Computed values

Calculations on Cr₂Rh₂C (101̄1) (R3̄m) (d_slab = 4.7 Å) with PBEsol yield a work function φ of 4.80 eV.